DFT results

formula, space group, theory, electron effective mass [m_e]
AuTl2Br5, "C2/m, No. 12", r2SCAN+rVV10, 0.35
Ru2SbAs3, "Pm, No. 6", DFT-r2SCAN, 0.76
NaIO3, "Pnma, No. 62", DFT-r2SCAN, 1.30
KP3O8, P-3, DFT-r2SCAN, 0.64
InAu2CoO6, "C2/c, No. 15", r2SCAN+U, 2.20
Er2PrCs3Te6, "C2/m, No. 12", r2SCAN+rVV10, 0.47
Y2HfS5, Pnma, DFT-r2SCAN, 0.74
Mo7Cs2O22, "C2/c, No. 15", DFT-r2SCAN, 6.70
CrIn2GeSe6, "C2/c, No. 15", r2SCAN+rVV10, 1.70
WIn2NaF8, "C2/m, No. 12", r2SCAN+U, 0.81
Cu2BaGeS4, "I-42m, No. 121", DFT-r2SCAN, 0.43
CoLi2O3, "C2/m, No. 12", r2SCAN+U, 7.60
Tm2GeI2, R-3m, r2SCAN+rVV10, 0.35
CaMgGeCl6, P42nm, r2SCAN+rVV10, 0.75
RuMnTiSb, "F-43m, No. 216", DFT-r2SCAN, 0.61
YSbSe3, "P21/m, No. 11", r2SCAN+rVV10, 0.57
Sr6AuC2N7, "P21212, No. 18", DFT-r2SCAN, 0.71
Li4CuH5, R-3m, DFT-r2SCAN, 0.23
MnMg2SbO6, "P1, No. 1", r2SCAN+U, 5.10
TlLiNa2F6, "P21/c, No. 14", DFT-r2SCAN, 0.90
Rb2Pa(PO4)2, P-3, DFT-r2SCAN, 8.30
NpInLiCl6, "P-31c, No. 163", r2SCAN+rVV10, 24.00
IrBaTeO6, "P312, No. 149", DFT-r2SCAN, 8.70
MnKP3O9, "R3, No. 146", r2SCAN+U, 0.56
TiZr2O6, "P42/mnm, No. 136", DFT-r2SCAN, 3.00
ZnLaPO, "R-3m, No. 166", DFT-r2SCAN, 0.33
MgCoCm2O6, "P21/c, No. 14", r2SCAN+U, 11.00
Sr4HgF10, I4/m, DFT-r2SCAN, 1.10
C8H16Au2N8Pt, "P-1, No. 2", r2SCAN+rVV10, 0.54
Ba2SI2, "R-3m, No. 166", r2SCAN+rVV10, 0.88
KCdCO3F, "P-6c2, No. 188", DFT-r2SCAN, 0.57
Ca2AsP, "R3m, No. 160", r2SCAN+rVV10, 0.26